{"formula": "hexagonal MnNiGe", "sg": "P63/mmc", "case": "(10-13) surface", "xc": "r²SCAN", "remark": "perhaps lowered by a distortion", "γ_surf [J/m2]": 1.27}
{"formula": "triclinic K4PbO4", "sg": "P-1", "case": "(101) surface plane", "xc": "r²SCAN", "γ_surf [J/m2]": 0.35}